oxidation of the Si–Ge bond in the SiGe cluster model Si(GeH3)2(OH)-GeH3 by H2SO5 in aqueous solution, +3 explicit H2O, [preassociated etchant] = 1 M, stepwise oxidation
functional: ωB97M-V/SMD//B3LYP-D4
remark: this method missed its lab check; in ωB97M-V/SMD it lies below a neighboring minimum, so is no barrier from that side
Gibbs energy of the first transition state relative to the separated reactants (Si-O forms and 2 H transfers, 25 °C): 63.2 kJ/mol

amorphous In-Ga oxide (In:Ga = 2:1), O atom (neighbours Ga at 1.85 Å (which has 4 O), In at 2.08 Å (5 O), In at 2.31 Å (5 O); 2.19 Å from the defect) at an O vacancy (charge +2; the missing O was bonded to 2 In and 2 Ga; nearest metals In at 2.1 Å, Ga at 2.2 Å, In at 2.2 Å, Ga at 2.5 Å and Ga at 3.7 Å)
functional: r²SCAN with a full core hole
remark: such values missed their lab check; a learned potential made the glass
shift of the onset of the O K-edge absorption (relative to the same atom without the defect): -0.78 eV
shift of the centroid of the O K-edge absorption (relative to the same atom without the defect): -0.15 eV

hydroxylated α-cristobalite SiO2(101) (single silanols, 4.9 OH/nm²), band of the Si-O stretch of OH bonded to Hf and Si (one mode per cell) at the reacting site after the step O-H* + HfBr4 → O-HfBr3* + HBr, computational cell 1.6 nm² in area
functional: rev-vdW-DF2
remark: not checked against measurements; the product may have lower forms; less sure, as it couples to atoms that were held
infrared intensity (per cell, field normal to the surface): 35 km/mol

ordered Mg0.5Zn0.5Se [No. 115], La incorporated on the Zn sublattice, chemically ordered alloy, elemental reservoirs (Δμ_i = 0 for all species)
functional: rev-vdW-DF2 with HSE06 band edges
remark: not converged with the cell's size; not checked against measurements
formation energy with Fermi level in mid gap: -1.62 eV
most stable charge with Fermi level in mid gap: 1 e

In-Zn-O in the amorphous phase (In:Zn at. ratio 5:1), O atom (bonded to 3 In; 3.70 Å from the defect) at interstitial H (charge +1; as a hydroxyl; nearest metals Zn at 2.4 Å, In at 2.7 Å, In at 2.8 Å, In at 3.0 Å and In at 3.5 Å)
functional: LAK on r²SCAN geometries
remark: such values missed their lab check; a learned potential made the glass
quadrupole coupling C_Q of ¹⁷O: 4.18 MHz

monoclinic (P21/c) Hf0.25Zr0.75O2 with Sc on 6.25% of the cation sites and compensating vacancies on 1.56% of the O sites, stress-free, one quasi-random Zr23Hf7Sc2O63 cell
functional: r²SCAN+rVV10
remark: not checked against measurements
energy relative to the polar Pca21 phase: -37.9 meV per formula unit

glassy MgSiO3, one H2O molecule
functional: r²SCAN on r²SCAN+rVV10 geometries
remark: not checked against measurements; a learned potential made the glass; for the intact gas, which may also react with the glass; in some cells a lower path may be missing, or one of the path's saddles is unconfirmed, so the barrier may be too low, or the gas reacts beyond the saddle, or the top is approximate, as no saddle converged
barrier to permeation (highest point of the easiest path through the glass, relative to the free gas, median over 5 cells): 1.44 eV
barrier to diffusion (highest point of the easiest path through the glass, relative to the lowest site, median over 5 cells): 2.58 eV

cubic boron arsenide, Te incorporated on the As sublattice, dopant-favourable growth limit, (Δμ_Te, Δμ_As) = (0, 0) eV with respect to the elements
functional: r²SCAN with HSE06 band edges
remark: not checked against measurements
formation energy with Fermi level at valence band top (charge +1): 1.36 eV
formation energy with Fermi level in mid gap: 2.28 eV

amorphous 2:3:1 indium-gallium-zinc oxide, O atom (neighbours Ga at 1.86 Å (which has 4 O), Ga at 1.91 Å (4 O), In at 2.13 Å (5 O)), lower-energy rearrangement of defect-free quenched sample 7, with a broadening of 1 eV, photon energies calibrated to the peak measured for ZnO
functional: r²SCAN with half a core hole
remark: not checked against measurements; a learned potential made the glass
peak cross-section of the O K-edge absorption (1st of 2 peaks): 1.32 Mb
peak cross-section of the O K-edge absorption (2nd of 2 peaks): 0.45 Mb

amorphous 4:1:1 indium-gallium-zinc oxide, O atom (bonded to 3 In and 1 Zn; 2.96 Å from the defect) at an O vacancy (charge 0; the missing O was bonded to 3 In and 2 Zn; nearest metals In at 1.5 Å, In at 2.3 Å, In at 2.4 Å, Zn at 2.4 Å and Zn at 2.5 Å)
functional: HSE06 on r²SCAN geometries
remark: such values missed their lab check; a learned potential made the glass
quadrupole coupling C_Q of ¹⁷O: -2.12 MHz

zinc-blende AlAs [F-43m], Ge migration by the vacancy mechanism, path: the lowest for long-range travel, on Al's site, paired with a vacancy of Al, charge -2
functional: HSE
remark: not checked against measurements
lowest principal value of the saddle's elastic dipole less the ground state's orientation average (positive if it expands the crystal): -3.5 eV
middle principal value of the saddle's elastic dipole less the ground state's orientation average (positive if it expands the crystal): -1.9 eV
highest principal value of the saddle's elastic dipole less the ground state's orientation average (positive if it expands the crystal): 5.0 eV

Cl:Si0.5Ge0.5(100)-(2×1) with both atoms of every dimer singly Cl-terminated, surface Si atom (bonded to Cl and 2 Si, and to C of the adsorbate; 2.0 Å below the adsorbate-free surface's top heavy atom) beside reacted C2H4 (inserted into a surface Ge-Si bond), surface coverage 0.82 nm⁻²
functional: r²SCAN ΔSCF on r²SCAN+rVV10 geometries
remark: one random arrangement of the alloy; other products may be lower
core-level Si 2p3/2 binding energy (from the vacuum level of the adsorbate-free surface, calibrated to one measured line): 106.07 eV
core-level Si 2p3/2 binding-energy shift (relative to the substrate's own line): 0.76 eV
initial-state part of the Si 2p3/2 shift (relative to the substrate's own line): 0.24 eV
final-state (screening) part of the Si 2p3/2 shift (relative to the substrate's own line): 0.52 eV